rhombohedral TiSe₂ (R3̄m), sheet, 3 layers
functional: LDA
density of states within about 0.2 eV of the Fermi energy: 0.304 states/eV per atom

trigonal Mo₂VTiN₄(112̄0) surface (P3m1), 4.2 Å film
functional: r2SCAN+SOC
density of states within about 0.2 eV of the Fermi energy: 0.445 states/eV per atom